formula; space group; experiment; theory; result
Pb3O4; P42/mbc; formation enthalpy -176 kcal/mol (298 K); PBE+D3; formation enthalpy -1.0 eV per atom
mullite-type Ga4Bi2O9; -; -; B3LYP; "G (polycrystalline average) 55.5 GPa; E (polycrystalline average) 139 GPa; Poisson's ratio of a randomly oriented polycrystal 0.256; elastic modulus C11 141 GPa; elastic modulus C12 66.8 GPa; elastic modulus C13 52.0 GPa"
YIG (Fe5Y3O12); -; electronic permittivity 4.84 (garnet); revPBE; high-frequency dielectric constant ε∞ 8.66
Li2SiO3; Cmc2_1; -; PBE+D3; computed smallest valence-to-conduction band separation at the same k-point 5.66 eV